Simulation summary

crystal & case & functional & remark & result \\
\hline
H-covered In0.5Ga0.5P(001)-2×2 & those unreacted P-H bonds that were held in place (3 per cell) around the step Zn(CH3)2(g) + H* → ZnCH3* + CH4(g) (at a surface P atom; with one H on each dimer), 1.3 nm² cell & finite-field PBEsol & not checked against measurements; each bond is taken as a local mode & pre-reaction IR intensity summed over their stretching modes, with the field perpendicular to the surface 6 km/mol \\
otherwise H-terminated Si(110) & those unreacted Si-H bonds that were held in place (9 per cell) around the step H2O(g) → OH* + H* (at two bonded surface atoms (bare Si and bare Si)), 1.3 nm² cell & finite-field PBEsol & not checked against measurements; the product may have lower forms; each bond is taken as a local mode & sum of the infrared intensities of their stretching vibrations after the step, for light polarized along the surface normal 64 km/mol \\
α-cristobalite SiO2(101) with 4.9 single silanols per nm² & those unreacted O-H bonds that were held in place (4 per cell) around the step Mg-O-H* + Hf(NMe2)4 → Mg-O-Hf(NMe2)3* + HNMe2 (earlier: MgCp2 binds at O-H and loses Cp as CpH, then H2O replaces the grafted group's Cp with OH, releasing CpH), 1.6 nm² cell & finite-field PBEsol & not checked against measurements; other bonds also changed, which the equation doesn't show; the product may have lower forms; each bond is taken as a local mode & sum of the infrared intensities of their stretching vibrations after the step, for light polarized along the surface normal 14 km/mol \\
hydroxylated (-111) surface of monoclinic HfO2 with 2.3 terminal OH/nm² and 2.3 bridging OH/nm² & those unreacted O-H bonds that were held in place (4 per cell) around the step O-H* + ZnEt2 → O-ZnEt* + C2H6, 1.3 nm² cell & finite-field PBEsol & not checked against measurements; the product may have lower forms; each bond is taken as a local mode & sum of the infrared intensities of their stretching vibrations after the step, for light polarized along the surface normal 81 km/mol \\
β-Si3N4(0001) (OH: 6.0 nm⁻², NH: 6.0 nm⁻²) & those unreacted O-H bonds that were held in place (7 per cell) around the step O-H* + SiMe3(NMe2) → O-SiMe3* + HNMe2, 1.5 nm² cell & finite-field PBEsol & not checked against measurements; the product may have lower forms; each bond is taken as a local mode & sum of the infrared intensities of their stretching vibrations after the step, for light polarized along the surface normal 126 km/mol \\
Ge(100)-(2×1), with one SH and one H on each dimer, and every SH on the same side of the row & those unreacted S-H bonds that were held in place (2 per cell) around the step S-H* + HfCl4 → S-HfCl3* + HCl, 1.3 nm² cell & finite-field PBEsol & not checked against measurements; each bond is taken as a local mode & pre-reaction IR intensity summed over their stretching modes, with the field perpendicular to the surface 0.0 km/mol \\